ScV₄Mn₅ [P4/mmm] / DFT-r2SCAN / site moments (Sc) -0.38 μB